1. GeOSe (P2₁/c, No. 14): r²SCAN+rVV10 and r²SCAN vibrational frequency with the highest IR intensity 792 cm-1, integrated molar absorption coefficient of the strongest IR band 545 km/mol, ΣI_IR 1587 km/mol, max. polar LO freq. 926 cm-1
2. SrSc₂S₄ (Pnma, No. 62): DFT (r2SCAN) vibrational frequency with the highest IR intensity 229 cm-1, integrated molar absorption coefficient of the strongest IR band 957 km/mol, ΣI_IR 4777 km/mol, max. polar LO freq. 397 cm-1
3. CuGaF6 (R-3): r²SCAN and HSE06 vibrational frequency with the highest IR intensity 544 cm-1, integrated molar absorption coefficient of the strongest IR band 937 km/mol, ΣI_IR 2485 km/mol, max. polar LO freq. 650 cm-1
4. GeNb₂O₆ (Cc, No. 9): DFT (r2SCAN) vibrational frequency with the highest IR intensity 485 cm-1, integrated molar absorption coefficient of the strongest IR band 2853 km/mol, ΣI_IR 17257 km/mol, max. polar LO freq. 925 cm-1
5. rhombohedral perovskite KNbO₃: DFT (r2SCAN) vibrational frequency with the highest IR intensity 230 cm-1, integrated molar absorption coefficient of the strongest IR band 4154 km/mol, ΣI_IR 9145 km/mol, max. polar LO freq. 819 cm-1
6. Ca₂WN₃ (P1̄, No. 2): DFT (r2SCAN) vibrational frequency with the highest IR intensity 802 cm-1, integrated molar absorption coefficient of the strongest IR band 1777 km/mol, ΣI_IR 4908 km/mol, max. polar LO freq. 945 cm-1
7. Ag₅(BF₄)F₄ (I4̄, No. 82): DFT (r2SCAN) vibrational frequency with the highest IR intensity 1046 cm-1, integrated molar absorption coefficient of the strongest IR band 1385 km/mol, ΣI_IR 3712 km/mol, max. polar LO freq. 1073 cm-1
8. Sr₄SnO₆ (R3̄c, No. 167): DFT (r2SCAN) vibrational frequency with the highest IR intensity 326 cm-1, integrated molar absorption coefficient of the strongest IR band 1353 km/mol, ΣI_IR 6822 km/mol, max. polar LO freq. 561 cm-1
9. PtSnO4 (I41md): DFT (r2SCAN) vibrational frequency with the highest IR intensity 688 cm-1, integrated molar absorption coefficient of the strongest IR band 1143 km/mol, ΣI_IR 3724 km/mol, max. polar LO freq. 752 cm-1
10. BaY₂Si₂O₇F₂ (P1̄, No. 2): DFT (r2SCAN) vibrational frequency with the highest IR intensity 874 cm-1, integrated molar absorption coefficient of the strongest IR band 1073 km/mol, ΣI_IR 9062 km/mol, max. polar LO freq. 1080 cm-1
11. Zn₂WMoN₄ (P6̄m2, No. 187): DFT (r2SCAN) vibrational frequency with the highest IR intensity 524 cm-1, integrated molar absorption coefficient of the strongest IR band 1725 km/mol, ΣI_IR 4770 km/mol, max. polar LO freq. 737 cm-1
12. CaSbF₅ (Cc, No. 9): DFT (r2SCAN) vibrational frequency with the highest IR intensity 363 cm-1, integrated molar absorption coefficient of the strongest IR band 483 km/mol, ΣI_IR 2345 km/mol, max. polar LO freq. 557 cm-1
13. La₂CrSbO₇ (Imma, No. 74): r²SCAN+U and HSE06 vibrational frequency with the highest IR intensity 375 cm-1, integrated molar absorption coefficient of the strongest IR band 2153 km/mol, ΣI_IR 9508 km/mol, max. polar LO freq. 700 cm-1
14. Sr₂ZnSbN (P2₁/m, No. 11): r²SCAN+rVV10 and r²SCAN vibrational frequency with the highest IR intensity 597 cm-1, integrated molar absorption coefficient of the strongest IR band 1403 km/mol, ΣI_IR 3384 km/mol, max. polar LO freq. 657 cm-1
15. Ba₅Se₄S (Immm, No. 71): r²SCAN+rVV10 and r²SCAN vibrational frequency with the highest IR intensity 116 cm-1, integrated molar absorption coefficient of the strongest IR band 590 km/mol, ΣI_IR 2261 km/mol, max. polar LO freq. 218 cm-1
16. Sr₃CuIrO₆ (C2/c, No. 15): r²SCAN and HSE06 vibrational frequency with the highest IR intensity 493 cm-1, integrated molar absorption coefficient of the strongest IR band 826 km/mol, ΣI_IR 6479 km/mol, max. polar LO freq. 631 cm-1
17. LaSb₃O₉ (Cmcm, No. 63): DFT (r2SCAN) vibrational frequency with the highest IR intensity 629 cm-1, integrated molar absorption coefficient of the strongest IR band 1599 km/mol, ΣI_IR 10442 km/mol, max. polar LO freq. 859 cm-1
18. CuGeIrS₄ (Imma, No. 74): DFT (r2SCAN) vibrational frequency with the highest IR intensity 255 cm-1, integrated molar absorption coefficient of the strongest IR band 266 km/mol, ΣI_IR 1010 km/mol, max. polar LO freq. 401 cm-1
19. spinel CoCr₂O₄ (Fd3̄m, No. 227): PBEsol+U vibrational frequency with the highest IR intensity 481 cm-1, integrated molar absorption coefficient of the strongest IR band 3499 km/mol, ΣI_IR 4819 km/mol, max. polar LO freq. 672 cm-1
20. LiFePO₄ (Pnma, No. 62): r²SCAN+U and HSE06 vibrational frequency with the highest IR intensity 929 cm-1, integrated molar absorption coefficient of the strongest IR band 978 km/mol, ΣI_IR 4388 km/mol, max. polar LO freq. 1169 cm-1
21. manganotapiolite (MnTa₂O₆): r²SCAN+U and HSE06 vibrational frequency with the highest IR intensity 206 cm-1, integrated molar absorption coefficient of the strongest IR band 3873 km/mol, ΣI_IR 14116 km/mol, max. polar LO freq. 876 cm-1
22. ScSbO₄ (Cmmm, No. 65): DFT (r2SCAN) vibrational frequency with the highest IR intensity 392 cm-1, integrated molar absorption coefficient of the strongest IR band 2008 km/mol, ΣI_IR 5797 km/mol, max. polar LO freq. 837 cm-1
23. AgMgGaF₆ (P3̄1c, No. 163): DFT (r2SCAN) vibrational frequency with the highest IR intensity 429 cm-1, integrated molar absorption coefficient of the strongest IR band 1024 km/mol, ΣI_IR 2007 km/mol, max. polar LO freq. 563 cm-1
24. LiB₂N₂H₁₁ (P2₁/c, No. 14): r²SCAN+rVV10 and r²SCAN vibrational frequency with the highest IR intensity 2252 cm-1, integrated molar absorption coefficient of the strongest IR band 383 km/mol, ΣI_IR 5878 km/mol, max. polar LO freq. 3511 cm-1
25. C₄H₄CuN₄O₆ (Pmna, No. 53): r²SCAN+rVV10 and HSE06 vibrational frequency with the highest IR intensity 1497 cm-1, integrated molar absorption coefficient of the strongest IR band 1809 km/mol, ΣI_IR 4981 km/mol, max. polar LO freq. 3215 cm-1
26. CaNi2(PO4)2 (C2/c): r²SCAN+U and HSE06 vibrational frequency with the highest IR intensity 1031 cm-1, integrated molar absorption coefficient of the strongest IR band 1022 km/mol, ΣI_IR 8514 km/mol, max. polar LO freq. 1180 cm-1
27. RhSiTe₃ (R3̄, No. 148): r²SCAN+rVV10 and r²SCAN vibrational frequency with the highest IR intensity 362 cm-1, integrated molar absorption coefficient of the strongest IR band 111 km/mol, ΣI_IR 161 km/mol, max. polar LO freq. 364 cm-1
28. YAgSn₂Se₄ (P2/m, No. 10): r²SCAN+rVV10 and r²SCAN vibrational frequency with the highest IR intensity 119 cm-1, integrated molar absorption coefficient of the strongest IR band 644 km/mol, ΣI_IR 3731 km/mol, max. polar LO freq. 201 cm-1
29. SeS (P2₁2₁2₁, No. 19): r²SCAN+rVV10 and r²SCAN vibrational frequency with the highest IR intensity 298 cm-1, integrated molar absorption coefficient of the strongest IR band 10.7 km/mol, ΣI_IR 43.6 km/mol, max. polar LO freq. 393 cm-1
30. Ba₂SrFe₂O₆ (I4/mmm, No. 139): r²SCAN+U and HSE06 vibrational frequency with the highest IR intensity 277 cm-1, integrated molar absorption coefficient of the strongest IR band 4383 km/mol, ΣI_IR 8906 km/mol, max. polar LO freq. 622 cm-1
31. Cu₂HfTe₂Se (C2/m, No. 12): DFT (r2SCAN) vibrational frequency with the highest IR intensity 173 cm-1, integrated molar absorption coefficient of the strongest IR band 162 km/mol, ΣI_IR 565 km/mol, max. polar LO freq. 222 cm-1
32. NbN₂F₅ (Imm2, No. 44): r²SCAN+rVV10 and r²SCAN vibrational frequency with the highest IR intensity 669 cm-1, integrated molar absorption coefficient of the strongest IR band 568 km/mol, ΣI_IR 1942 km/mol, max. polar LO freq. 2416 cm-1